Q: What does CCSD(T) with measured sublimation enthalpies and rev-vdW-DF2's formation energy of the solid give for the reaction [RhCl(CO)2]2(g) + SiHCl3(g) + 2 H2(g) → Rh2Si(s) + 4 CO(g) + 5 HCl(g)?
A: The reaction enthalpy at 298 K is 1.74 eV.

Q: What does PBE0-D3(BJ)//ωB97X-D3(BJ) give for gaseous Sc(MeCp)2 (name: bis(methylcyclopentadienyl)scandium) (remark: not checked against measurements)?
A: The vertical ionization energy is 5.04 eV and the adiabatic ionization energy is 4.96 eV.

Task: estimate the B2GP-PLYP-D3(BJ)//ωB97X-D3(BJ) result for Pt(CO)2⁺ formation from gas-phase PtBr(CO)2 (e⁻ + PtBr(CO)2 → Pt(CO)2⁺ + Br + 2e⁻) (remark: not checked against measurements).
Answer: thermochemical threshold energy at 0 K 10.68 eV

Q: What does PBEsol give for the band of the O-H stretch of hydrogen-bonded OH bonded to Si (the lower in wavenumber of 2 such; one mode per cell) at the reacting site after the step Hf-O-H* + SiCl4 → Hf-O-SiCl3* + HCl (earlier: HfCl4 binds at O-H and loses Cl as HCl, then H2O replaces the grafted group's Cl with OH, releasing HCl (three times)) on hydroxylated α-cristobalite SiO2(101) (single silanols, 4.9 OH/nm²) (simulation cell of 1.6 nm²) (remark: the product may have lower forms)?
A: The mean length of the stretching bonds is 1.002 Å.

Task: estimate the r²SCAN+rVV10 result for wurtzite AlN alloyed with Mg and Mo at 25% and 8.33% of the cation sites, respectively (stress-free, Al32Mg12Mo4N48 SQS supercell, one configuration) (remark: not checked against measurements).
Answer: lattice constant a 3.204 Å and lattice constant c 5.037 Å

Q: What does ωB97M-V//ωB97X-D3(BJ) give for the dipolar dissociation (DD) channel e⁻ + IrO2Br → Br⁻ + [IrO2]⁺ + e⁻ (gas phase) (remark: not checked against measurements)?
A: The thermochemical threshold energy at 0 K is 10.20 eV.

Task: estimate the optB88-vdW//r²SCAN+rVV10 result for bis(tert-butylimido)bis(dimethylamido)molybdenum adsorbed on non-crystalline Si3N4 with 4.3 surface NH2 and 4.3 surface NH per square nanometer (supercell area of 2.33 nm²) (remark: not checked against measurements; one patch of a glass that a learned potential made; the slab has a lower form).
Answer: molecular adsorption energy (negative if bound) -1.30 eV

Q: What does transition-state theory on HSE06-D3(BJ)//r²SCAN+rVV10 give for the reaction O-H* + HfCl4 → O-HfCl3* + HCl at a full inhibitor layer of (dimethylamino)trimethylsilane (bound by SiMe3(NMe2) + H* → SiC3H9* + C2H7N; 3.0 per nm²), less one molecule per cell, on hydroxylated m-ZrO2(-111) with 4.5 bridging OH/nm² (1.33 nm² supercell, gas pressure 10 Pa) (remark: not checked against measurements; with estimated vibrations)?
A: The Arrhenius activation energy of the reaction from the adsorbed state (250 °C) is 0.79 eV, the log10 of the rate constant of the reaction from the adsorbed state in s⁻¹ (250 °C) is 5.5, the log10 of the reverse rate constant in s⁻¹ (250 °C) is 7.4, the Arrhenius activation energy of desorption of the gaseous product (250 °C) is 0.27 eV, the log10 of the rate constant of desorption of the gaseous product in s⁻¹ (250 °C) is 12.6 and the log10 of the reaction probability per collision (250 °C) is 0.0.

Q: What does CCSD(T)//ωB97X-D3(BJ) give for the gas-phase dissociative ionization e⁻ + HMe-amd → CH3NCCH3⁺ + NHMe + 2 e⁻ (parent molecule: N,N'-dimethylacetamidine)?
A: The thermochemical threshold energy at 0 K is 9.47 eV.

Q: What does HSE06 give for a pair made of a hafnium atom occupying an indium lattice site and the oxygen vacancy (Hf_{In}–V_{O}) in InGaZnO4 in #10 (cation-ordered cell, In site with 6 O neighbours (mean In–O 2.19 Å), O site with 1 Ga + 3 In neighbours (mean 2.15 Å), total moment 0 μB at q = +3 and 1 μB at q = +2) (remark: one charge is never the lowest (negative U); the pair isn't bound at some charges; such energies were too low in their lab check)?
A: The vertical photoionization energy (electron release from charge +2) is 1.35 eV and the vertical emission energy if radiative (hole capture at charge +2) is 1.67 eV.

Task: estimate the HSE06 result for N on O's site in amorphous In-Zn oxide (In:Zn = 1:3) (at an O site originally bonded to Zn at 1.92 Å, Zn at 1.96 Å, Zn at 1.99 Å, Zn at 2.02 Å) (remark: a learned potential made the glass; not checked against measurements, and a related check on crystals missed; one site in one model).
Answer: reaction energy of filling the O vacancy (negative if favourable) (from ½N2, charge 0 when empty and -1 when filled, Fermi level at the conduction band minimum) 1.20 eV and reaction energy of filling the O vacancy (negative if favourable) (from ½N2, charge +2 when empty and -1 when filled, Fermi level at the conduction band minimum) 1.92 eV

Q: What does RPBE//rev-vdW-DF2 give for the surface reaction Al(CH3)3Cl_ads → Al(CH3)2Cl_ads + CH3_ads over Ru(0001) (remark: this method puts whole depositions too far uphill; a bond is so stretched that an adsorbate may be little more than its pieces)?
A: The reaction energy (each species adsorbed separately) is 0.16 eV.

Task: estimate the r2SCAN result for a Ga atom (neighbours O at 1.80, 1.83, 1.85 and 1.90 Å; nearest metal Ga at 2.78 Å; 4.29 Å from the defect) at an O vacancy (charge +1; the missing O was bonded to 2 Ga; nearest metals Ga at 1.9 Å, Ga at 2.9 Å, Ga at 3.1 Å, Ga at 3.4 Å and Ga at 3.5 Å) in amorphous Ga2O3 (remark: not checked against measurements; a learned potential made the glass; this method's Ga and In couplings were 30 to 70% too small in two measured radicals; the isotropic part lacks core polarization; this form is never the stable one in HSE06).
Answer: isotropic ⁶⁹Ga hyperfine coupling 29.4 MHz, principal ⁶⁹Ga hyperfine value (smallest in size) 27.7 MHz, principal ⁶⁹Ga hyperfine value (middle in size) 28.5 MHz and principal ⁶⁹Ga hyperfine value (largest in size) 32.0 MHz

Task: estimate the optB88-vdW//rev-vdW-DF2 result for the reaction N2H4* → 2 NH2* on Rh(111) precovered with 4.0 Cl per nm² (1.01 nm² cell) (remark: the same calculation in rev-vdW-DF2 missed its lab check on clean surfaces' barriers).
Answer: activation barrier from the adsorbed reactant 0.44 eV, reverse activation barrier from the separately adsorbed products 1.46 eV and energy of the transition state less that on the clean surface, both relative to the gas -0.01 eV

Task: estimate the rev-vdW-DF2 result for Al(C2H5)2Cl dissociation into Al(C2H5)Cl and C2H5 on the Al-terminated (110) surface of γ-TiAl (remark: this method puts whole depositions too far uphill).
Answer: reaction energy (each species adsorbed separately) -0.02 eV

Task: estimate the transition-state theory on rev-vdW-DF2//r²SCAN+rVV10 result for the reaction MoO2Cl2 → MoOCl2* + O* at a full inhibitor layer of phenol (bound by phenol → C6H5O* + ½ H2; 2.6 per nm²) on Mo (110), bare (1.54 nm² supercell, gas pressure 10 Pa) (remark: not checked against measurements; from a constrained structure, not a true saddle; the product can fall back, so it assumes a further step that takes 1 s; with estimated vibrations).
Answer: log10 of the net rate per site in s⁻¹, ignoring competing reactions (250 °C) -3.4, log10 of the net rate per site in s⁻¹, ignoring competing reactions (400 °C) -5.8 and log10 of the net rate per site in s⁻¹, ignoring competing reactions (550 °C) -7.3

Task: estimate the harmonic transition-state theory on r²SCAN+rVV10//rev-vdW-DF2 result for the reaction W(CH3)* + O* → W(CH2)* + OH* on the W(110) surface (remark: the same calculation in rev-vdW-DF2 missed its lab check on barriers).
Answer: log10 of the forward rate constant in s⁻¹ (200 °C, per site at unit coverages) -3.2, log10 of the forward rate constant in s⁻¹ (300 °C, per site at unit coverages) -0.7, log10 of the forward rate constant in s⁻¹ (400 °C, per site at unit coverages) 1.1 and log10 of the backward rate constant in s⁻¹ (300 °C, per site at unit coverages) 8.2

Task: estimate the r²SCAN+rVV10 result for Zr-doped polar orthorhombic HfO2 (Pca2₁) with Zr on 75% of cation sites (unstressed, one Zr24Hf8O64 SQS, uniform polarization inversion, SA-type oxygen displacement across the cation planes, Pbcm structure on the path).
Answer: mean travel of the anions relative to the cations 0.693 Å and effective charge of an anion over its travel -2.03 e

Task: estimate the transition-state theory on r²SCAN-D4//PBE0-D3(BJ) result for the gas-phase reaction TiCp(OtBu)3 → TiCp(OH)(OtBu)2 + Me2C=CH2 (remark: not checked against measurements).
Answer: log10 of the high-pressure rate constant in s⁻¹ (200 °C) -9.5, log10 of the high-pressure rate constant in s⁻¹ (300 °C) -5.4 and log10 of the high-pressure rate constant in s⁻¹ (400 °C) -2.5

Task: estimate the RPBE//rev-vdW-DF2 result for NiHCl on the Al/Ni-terminated (110) surface of NiAl (remark: the same calculation in rev-vdW-DF2 missed its lab check).
Answer: formation energy (against Ni(s) and HCl(g)) -0.51 eV

Q: What does ωB97M-V//ωB97X-D3(BJ) give for the gas-phase dissociative electron attachment e⁻ + ZnEt(SMe) → ZnEt + SMe⁻ (remark: not checked against measurements)?
A: The thermochemical threshold energy at 0 K is 1.53 eV.

Q: What does PBEsol + Boltzmann transport with a constant mean free path give for NaTl-type LiCd in #227 (crystal structure from r2SCAN) (remark: the same calculation in r2SCAN missed its lab check)?
A: The apparent carrier density from the size of the mean Hall coefficient at 295 K is 9.53 ×10²² cm⁻³ and the Hall mobility at 295 K per nm of mean free path is 0.644 cm²/(V s).

Q: What does PBEsol ΔSCF on r²SCAN+rVV10 geometries give for an In atom (in CH3In; bonded to C, and to 3 O of the surface) of reacted InMe3 (split into CH3In (on O) and 2 × CH3 (on Al)) on clean α-Al2O3(0001) slab (adsorbate coverage of 0.73 per nm²) (remark: not checked against measurements; other products may be lower)?
A: The core-level In 3d5/2 binding-energy shift (relative to In bonded to 3 C in gaseous InMe3) is -0.33 eV.

Task: estimate the r²SCAN+rVV10 result for one Ni atom on free-standing graphene with a six-atom hole (one ring) whose 6 rim atoms are replaced by O (at its deepest site).
Answer: distance from the sheet's mid-plane 0.33 Å, Bader charge of Ni 0.78 e, Hirshfeld moment of Ni 0.00 μB, net spin moment 0 μB, shortest Ni-O distance 1.72 Å and shortest Ni-C distance 1.79 Å

Q: What does LAK on r²SCAN geometries give for a Ga atom (bonded to 4 O; 3.86 Å from the defect) at an O vacancy (charge +2; the missing O was bonded to 1 In and 3 Zn; nearest metals Zn at 1.9 Å, Zn at 2.1 Å, In at 2.2 Å, Zn at 2.5 Å and Zn at 3.6 Å) in amorphous 1:1:4 indium-gallium-zinc oxide (remark: such values missed their lab check; a learned potential made the glass)?
A: The quadrupole coupling C_Q of ⁷¹Ga is -18.7 MHz.

Q: What does HSE06 on r²SCAN geometries give for an In atom (bonded to 5 O and 1 H; to 6 O without the defect; 2.25 Å from the defect) at an O vacancy holding one H (charge +1; as H on metal; the missing O was bonded to 3 In and 1 Ga; nearest metals In at 2.2 Å, In at 2.2 Å, In at 2.3 Å, Ga at 2.4 Å and In at 3.1 Å) in amorphous 4:1:1 indium-gallium-zinc oxide (remark: such values missed their lab check, which had only other elements; a learned potential made the glass; the sign means little, as η is near 1)?
A: The quadrupole coupling C_Q of ¹¹⁵In is 134 MHz.

Q: What does r2SCAN give for a pair made of substitutional carbon and interstitial nitrogen (C_{Si}–N_{i}) in diamond cubic Si (charge -1, Cs symmetry, local vibrational mode: the highest of 5, an asymmetric Si-N-Si stretch)?
A: The isotope shift of the harmonic wavenumber (¹⁵N in place of ¹⁴N at the defect's N) is -34.4 cm-1.

Task: estimate the PBEsol result for the bcc W(110) / 4 atomic planes of hcp Ti(0001) / hcp Ru(0001) junction (listed from the bottom up, matched at 10:9:12 surface cells, strained by up to 3.8%, each crystal's close-packed rows turned from the last one's by 0° then 29°) (remark: the same calculation in r2SCAN missed its lab check; an idealized interface).
Answer: work of adhesion (between the lower W and the Ti) 5.29 J/m² and work of adhesion (between the Ti and the upper Ru) 5.19 J/m²

Q: What does HSE06 give for a near-interface dangling-bond defect on a Si atom bonded to three O atoms, in SiO2 on the polar (0001)/(000-1) surfaces of 4H-SiC (4.6 Å into the amorphous SiO2 from interface 1, the Si face, (0001), of 4H-SiC against SiO2, total charge 0, reaction: Si-H + NH3 → Si-NH2 + H2) (remark: one path at one site in one model; an end point may not be fully relaxed; the path dips below its start; not checked against measurements)?
A: The reaction energy (final less initial state) is -0.43 eV.

Task: estimate the scalar-relativistic r²SCAN result for an isolated neutral La–Ir atom pair (lowest state found, referenced to the free atoms) (remark: not checked against measurements; r2SCAN's free La atom has a configuration that isn't the lowest in ωB97M-V; lacks spin-orbit coupling, which matters here).
Answer: interaction energy (1.8 Å apart) -2.353 eV and interaction energy (2 Å apart) -6.345 eV

Q: What does PBEsol give for rocksalt MgO (biaxially strained (111) film, ε = -1%, space group R-3m) (remark: not checked against measurements)?
A: The strain energy relative to the stress-free cell is 4.7 meV per formula unit and the mean in-plane stress (positive if tensile) is -4.1 GPa.

Task: estimate the r²SCAN ΔSCF result for an arsenic atom occupying a hafnium lattice site (As_{Hf}) in monoclinic HfO2 in #14 (charge -1, atom: O with 3 Hf at 2.08 to 2.13 Å and 1 As at 2.60 Å, 2.6 Å from the defect) (remark: such values missed their lab check).
Answer: core-level O 1s binding-energy shift (relative to the same site in the perfect crystal) -0.90 eV, core-level O 1s binding-energy shift (relative to the mean over O's sites in the perfect crystal) -0.66 eV, initial-state part of the O 1s shift (relative to the same site in the perfect crystal) -0.78 eV and final-state (screening) part of the O 1s shift (relative to the same site in the perfect crystal) -0.12 eV